- trigonal MnCuBiO6 (space group P312, trigonal): r2SCAN E_form -1.14 eV per atom
- orthorhombic HfPbF8 (space group Cmmm, orthorhombic): r²SCAN+rVV10 magnetic moment 0.00 μB/atom
- gamma-sodium aluminum dioxide: r2SCAN E_form -2.81 eV per atom; vs observed: NaAlO2 (Pna21): formation enthalpy = -1137.3 kJ/mol, or -2.9468 eV/atom (298 K)
- KCd4P3 (space group R-3m): r²SCAN+rVV10 volumetric mass density 5.02 g/cm³, formation energy with respect to competing phases -32 meV per atom, cohesive energy E_c 2.40 eV per atom
- CrVO4-type aluminium orthophosphate: r2SCAN self-trapped hole (STH) binding energy 0.83 eV, single-particle level of the hole polaron measured from the VBM 2.37 eV
- D019 ZrNi3 (space group P63/mmc): r2SCAN calculated E_gap 0.00 eV
- hexagonal Mg3Sc (space group P63/mmc, hexagonal): r2SCAN atomic volume 22.8 Å^3/atom
- Ge, doped with 10^19.3 cm⁻³ Ga, grown at 900 °C: VASP (PBEsol with hybrid band edges) (remark: in holes, at the solubility limit) log₁₀ of the upper limit on doping in cm⁻³ 20.67